{"compound": "crystalline Zr3NbC4 on amorphous Al2O3 with 4.5 O/nm² between them", "method": "DFT (r2SCAN)", "remark": "a learned potential made the glass", "metal work function after separation from the dielectric [eV]": 4.615}
{"compound": "crystalline Zr gate on HfSiO4", "method": "DFT (r2SCAN)", "remark": "a learned potential made the glass", "metal work function after separation from the dielectric [eV]": 3.851, "work per unit area to separate the interface without relaxation [J m-2]": 2.803}
{"compound": "Hf3Zr on amorphous HfSiO4", "method": "DFT (r2SCAN)", "remark": "a learned potential made the glass", "metal work function after separation from the dielectric [eV]": 3.340, "work per unit area to separate the interface without relaxation [J m-2]": 3.386}
{"compound": "Ti3In on amorphous HfSiO4", "method": "DFT (r2SCAN)", "remark": "a learned potential made the glass", "metal work function after separation from the dielectric [eV]": 3.834, "work per unit area to separate the interface without relaxation [J m-2]": 1.332}
{"compound": "Sn3Ta gate on ZrO2", "method": "DFT (r2SCAN)", "remark": "a learned potential made the glass", "metal work function after separation from the dielectric [eV]": 4.229, "work per unit area to separate the interface without relaxation [J m-2]": 0.713}
{"compound": "crystalline Nb3MoN4 gate on HfSiO4, with 7 interfacial O atoms per nm²", "method": "DFT (r2SCAN)", "remark": "a learned potential made the glass", "metal work function after separation from the dielectric [eV]": 6.405}
{"compound": "Pb3Ni on amorphous Al2O3", "method": "DFT (r2SCAN)", "remark": "a learned potential made the glass", "metal work function after separation from the dielectric [eV]": 3.944, "work per unit area to separate the interface without relaxation [J m-2]": 0.235}
{"compound": "crystalline MoRe gate on Al2O3, with 4.5 interfacial O atoms per nm²", "method": "DFT (r2SCAN)", "remark": "a learned potential made the glass", "metal work function after separation from the dielectric [eV]": 5.163, "work per unit area to separate the interface without relaxation [J m-2]": 1.929}
{"compound": "crystalline Hf3MoN4 gate on HfO2, with 4.5 interfacial O atoms per nm²", "method": "DFT (r2SCAN)", "remark": "a learned potential made the glass", "metal work function after separation from the dielectric [eV]": 5.433}
{"compound": "crystalline RuTi gate on ZrO2, with 4.5 interfacial O atoms per nm²", "method": "DFT (r2SCAN)", "remark": "a learned potential made the glass", "metal work function after separation from the dielectric [eV]": 4.571, "work per unit area to separate the interface without relaxation [J m-2]": 3.978}
{"compound": "Ir3Mo gate on HfO2", "method": "DFT (r2SCAN)", "remark": "a learned potential made the glass", "metal work function after separation from the dielectric [eV]": 4.597, "work per unit area to separate the interface without relaxation [J m-2]": 2.654}
{"compound": "crystalline TiYC2 gate on ZrO2, with 4.5 interfacial O atoms per nm²", "method": "DFT (r2SCAN)", "remark": "a learned potential made the glass", "metal work function after separation from the dielectric [eV]": 4.229}
{"compound": "largely disordered Zn3Ir on amorphous ZrO2 with 7 O/nm² between them", "method": "DFT (r2SCAN)", "remark": "a learned potential made the glass", "metal work function after separation from the dielectric [eV]": 5.039}
{"compound": "Cd3Bi on amorphous HfO2", "method": "DFT (r2SCAN)", "remark": "a learned potential made the glass", "metal work function after separation from the dielectric [eV]": 3.984, "work per unit area to separate the interface without relaxation [J m-2]": 0.549}
{"compound": "crystalline Mo3HfC4 gate on ZrO2, with 7 interfacial O atoms per nm²", "method": "DFT (r2SCAN)", "remark": "a learned potential made the glass", "metal work function after separation from the dielectric [eV]": 5.394}
{"compound": "crystalline HfTaN2 on amorphous HfSiO4 with 7 O/nm² between them", "method": "DFT (r2SCAN)", "remark": "a learned potential made the glass", "metal work function after separation from the dielectric [eV]": 4.674}
{"compound": "largely disordered La on amorphous HfO2 with 4.5 O/nm² between them", "method": "DFT (r2SCAN)", "remark": "a learned potential made the glass", "metal work function after separation from the dielectric [eV]": 2.751}
{"compound": "W3Tl gate on HfO2", "method": "DFT (r2SCAN)", "remark": "a learned potential made the glass", "metal work function after separation from the dielectric [eV]": 4.211, "work per unit area to separate the interface without relaxation [J m-2]": 0.892}
{"compound": "crystalline Mo3TiC4 gate on ZrO2, with 2 interfacial O atoms per nm²", "method": "DFT (r2SCAN)", "remark": "a learned potential made the glass", "metal work function after separation from the dielectric [eV]": 5.265, "work per unit area to separate the interface without relaxation [J m-2]": 2.663}
{"compound": "crystalline NbVN2 gate on ZrO2, with 7 interfacial O atoms per nm²", "method": "DFT (r2SCAN)", "remark": "a learned potential made the glass", "metal work function after separation from the dielectric [eV]": 6.471}
{"compound": "Fe3Ga gate on HfO2", "method": "DFT (r2SCAN)", "remark": "a learned potential made the glass", "metal work function after separation from the dielectric [eV]": 4.398, "work per unit area to separate the interface without relaxation [J m-2]": 1.138}
{"compound": "Mo3Hf gate on ZrO2", "method": "DFT (r2SCAN)", "remark": "a learned potential made the glass", "metal work function after separation from the dielectric [eV]": 3.854, "work per unit area to separate the interface without relaxation [J m-2]": 3.452}
{"compound": "largely disordered LaZr gate on Al2O3, with 4.5 interfacial O atoms per nm²", "method": "DFT (r2SCAN)", "remark": "a learned potential made the glass", "metal work function after separation from the dielectric [eV]": 2.724}
{"compound": "largely disordered IrPb gate on Al2O3", "method": "DFT (r2SCAN)", "remark": "a learned potential made the glass", "metal work function after separation from the dielectric [eV]": 3.925, "work per unit area to separate the interface without relaxation [J m-2]": 0.529}